According to r²SCAN, tetragonal ZrNi2Pt (#119) has a lightness (L*) of 79, an a* of -2, a CIELAB b* of -3 and a C* of 3.
According to r2SCAN+SOC, cubic La12Co6Te (#204) has a MCA constant of 0.10 MJ/m³ and a magneto-crystalline anisotropy energy E_MCA of 0.058 meV per magnetic atom.
At the r²SCAN level, monoclinic CaBi2O4 (#12) shows a K/G of 1.77, a longitudinal acoustic velocity of 3.51 km s⁻¹, a transverse sound velocity of 2.00 km s⁻¹, a mean sound speed of 2.22 km s⁻¹, a Debye temperature (ΘD) of 255 K and a lower limit of lattice thermal conductivity of 0.62 W/m-K.
According to r²SCAN, CuGe2P3 (Imm2) has a copper 3d density of states at the Fermi energy per eV per copper atom of 0.031, a germanium 4s density of states at the Fermi energy per eV per germanium atom of 0.008, a germanium 4p density of states at the Fermi energy per eV per germanium atom of 0.006 and a phosphorus 3p density of states at the Fermi energy per eV per phosphorus atom of 0.039.
At the r2SCAN+U level, tetragonal FeAs2O4 (#135) shows a Bader partial charge averaged over Fe sites of 1.50 e, a Bader partial charge averaged over As sites of 1.78 e and a Bader partial charge averaged over O sites of -1.27 e.
At the r2SCAN+rVV10 level, monoclinic C6H8O4Zn (#13) shows an electron m* (∥ b) of 1.4 m0 and an effective mass of electrons along the crystallographic c axis of 9.1 m0.
According to r²SCAN, monoclinic MgGeB2O6 (#15) has an elastic constant C11 of 383 GPa, an elastic constant C12 of 154 GPa, an elastic constant C13 of 114 GPa, an elastic constant C22 of 312 GPa, an elastic constant C23 of 119 GPa and an elastic constant C33 of 309 GPa.
At the r²SCAN level, rhombohedral Sr3Mg2Al7 (#166) shows an unscreened free-carrier plasma energy ħω_p of 4.61 eV, a minimum unscreened ħω_p over polarizations of 3.85 eV, a lowest-energy plasmon of 12.36 eV, a plasmonic FOM (−Re ε/Im ε) at 633 nm of 0.29, a fraction of incident sunlight absorbed by an opaque specimen of 34 % and a visible light transmittance of a 10 nm film of 19 %.